{"formula": "Sn2LaNbO6", "sg": "C2/m", "xc": "HSE06@PBE", "calculated band gap [eV]": 2.57}
{"formula": "intermetallic WRu", "sg": "P4/mmm", "xc": "PET-MAD-S 1.6 (machine-learned potential)", "remark": "without LO-TO splitting", "top optical phonon [cm⁻¹]": 179}